Calculated properties

diffusion of the pair of substitutional Sb and a vacancy on Si sites along the coherent interface of C54 TiSi2(001) with O-terminated α-quartz SiO2(0001), 0.1° twist, 1:1 matching of 2D unit cells, -2.9% and -3.4% strain on the SiO2 side, axes a, b, c in order of increasing length; r2SCAN meta-GGA (remark: this method missed its lab check; an idealized interface); ΔE_seg (reference: same defect in bulk TiSi2, negative = segregation favored) -2.71 eV
the reaction HCOOH* → HCO* + OH* on Ru(0001) precovered with 1.3 hfac per nm², 1.59 nm² cell, hfac: hexafluoroacetylacetonate; rev-vdW-DF2 (remark: this method missed its lab check on clean surfaces' barriers; any barrier to entering the layer is left out); Ea,app (from the gas-phase reactant) -0.74 eV
low-cristobalite SiO2(101) functionalized with 2.4 Me3SiO and 2.4 OH per square nanometre, one impact of a neutral 25 eV Ar atom, incident along the normal, aimed at a point 0.1 Å from the highest Si atom, on a line that passes 0.87 Å from H 2.2 Å above the top and 1.28 Å from C 1.2 Å above the top, slab at 0 K, at the moment of the greatest force on the projectile; r2SCAN molecular dynamics (remark: the total energy wasn't well conserved; one trajectory, not a mean); kinetic energy E_kin of the bombarding particle 3.82 eV
bixbyite In2O3, Be(In) defect, charge -1, C1 symmetry, local vibrational mode: the highest of 3 found about its light atoms, mainly a stretch of O-Be; HSE06 at r2SCAN's lattice (remark: its lab check passed, but had no case like this); harmonic vibrational frequency 789 cm-1
wurtzite AlN in P63mc, Pt on Al's site, net spin 1 μB at charge +2 and 2 μB at charge +1; DD-r2SCAN (remark: such barriers missed their lab check, and real ones can be far lower); Eb (Marcus), hole capture, q = +1 0.05 eV
amorphous InGaZnO_x (In/Ga/Zn molar ratio 1/3/2), O atom (bonded to 2 Ga and 1 Zn at 1.83 to 2.03 Å), defect-free, melt-quenched sample 6; r2SCAN with semicore states (remark: such values missed their lab check; a learned potential made the glass); oxygen-17 quadrupolar coupling C_Q 5.42 MHz
Ga replacing Si near the amorphous SiO2/amorphous InGaZnO4 interface (structural model 2), 1.6 Å from interface 1 in a-SiO2, coordinated by 4 O; HSE06 hybrid DFT (remark: one site in one model; shallow levels aren't counted); charge state stable throughout the band gap of amorphous InGaZnO4 -1 e
C in Fd-3m, N on C's site next to a vacancy of C, charge 0, spin 1/2, about Cs symmetry; r2SCAN on HSE06 geometries (remark: may be spin-contaminated); summed spin population Σρ(C) 0.97 electrons; summed spin population Σρ(N) 0.03 electrons
rutile GeO2 in P42/mnm, Y on Ge's site, net spin 2 μB at charge +1 and 1 μB at charge 0; DD-r2SCAN; (+/0) defect level above the top of the valence band 0.80 eV; donor ionization energy (+/0) 4.20 eV
borosilicate glass with four B to 15 Si (modelled as Si30B8O72), one H2O molecule; transition-state theory on PBE0-D3(BJ) on r2SCAN+rVV10 geometries (remark: not checked against measurements; the glass is a bond-switching model; uncertain by an order of magnitude or more; a real film may be far more permeable; in some cells what the saddle joins is unconfirmed, or the barrier is only a lower bound for its path, or a lower path may be missing); decadic logarithm of the gas permeability coefficient in mol/(m s Pa), low-concentration limit, 200 °C, median of 5 model cells -19.1; decadic logarithm of the gas permeability coefficient in mol/(m s Pa), low-concentration limit, 400 °C, median of 5 model cells -18.2; decadic logarithm of the gas permeability coefficient in mol/(m s Pa), low-concentration limit, 900 °C, median of 5 model cells -17.1
interstitial oxygen just below the silicon-terminated (011) surface of IrSi, in the b < a < c setting, the most weakly bound of 8 O adatoms per cell (10.2 nm⁻²), in its most stable site up to 2.15 Å beneath the surface, the others remaining adsorbed; BEEF-vdW on rescaled rev-vdW-DF2 geometries (remark: the same calculation in rev-vdW-DF2 missed its lab check on pure metals; the layer reconstructs the surface, and other reconstructions may be lower; a whole plane shifted sideways, so it may depend on the slab's size); energy relative to the O adatom 1.12 eV
parallel bilayer of boron phosphide in Ab Ab stacking, stacking written from the bottom layer up, anion sites capitalized; HSE06-D3(BJ) on r2SCAN+rVV10 geometries (remark: not checked against measurements; sensitive to the layer spacing, which this method didn't relax); energy relative to Ab Bc stacking 65.58 meV per unit cell